Crystal & System & Method & Remark & Result \\
\hline
corundum (Al$_{2}$O$_{3}$) & point defect Nb$_\text{Al}$, charge -1, spin 3/2, about C3 symmetry, nucleus: Al with 6 O at 1.87 to 1.98 Å, 2.68 Å from the atom with the most spin & PBEsol on HSE06 geometries & the isotropic part lacks core polarization & isotropic hyperfine parameter a for ²⁷Al -1.41 MHz; ²⁷Al dipolar hyperfine coupling b (A$_{∥}$ = a$_{iso}$ + 2b) 1.11 MHz \\
a-InGaO (In:Ga = 1:5) & O atom (bonded to 3 Ga; 3.16 Å from the defect) at an O vacancy (charge 0; the missing O was bonded to 1 In and 2 Ga; nearest metals Ga at 1.4 Å, In at 2.0 Å, Ga at 2.7 Å, Ga at 2.9 Å and Ga at 3.3 Å) & LAK on r²SCAN geometries & such values missed their lab check; a learned potential made the glass & nuclear quadrupole coupling constant C_Q of ¹⁷O 3.76 MHz \\
InN(10$\bar{1}$0) surface without adsorbates & reaction SiH4(g) → SiH3* + H* (dissociative adsorption; SiH3 goes to the In atom and H to the N atom) at two top atoms that face each other across a trough (bare In and bare N), surface supercell of 1.61 nm² & HSE06-D3(BJ)//r²SCAN+rVV10 & r2SCAN+rVV10 missed its lab check on barriers; a lower path may exist & activation energy with respect to the adsorbed reactant 0.45 eV; energy of the transition state above the separated reactants -0.11 eV; maximum uphill energy along the reaction pathway, from any state to any later one 0.45 eV \\
InP(110) slab, initially bare, with H surface coverage of 10.9 atoms per square nanometre & reaction 1/2 H2(g) → H(surface), cell area 1.47 nm² & RPBE//r²SCAN+rVV10 & r2SCAN+rVV10 missed its lab check on metals; a rebuilt layer, which a real surface needn't reach & mean energy of reaction for building up this coverage from zero 0.02 eV; incremental reaction energy, averaged from 8.2 per nm² up to this coverage 0.35 eV \\